First-principles data

Q: What does MACE-MPA-0 (machine-learned potential) give for monoclinic MnRuBi2P2 (#6)?
A: The shear modulus (Hill average) is 31.47 GPa, the Young's modulus (Hill average) is 76.27 GPa, the highest zone-centre vibration of the computed cell is 250.9 cm⁻¹, the energy of mixing from MnRuP4 and MnRuBi4 in the P2/m structure is 81.71 meV/atom, the Poisson's ratio (Hill average) is 0.212 and the longitudinal speed of sound in a polycrystal is 3.129 km/s.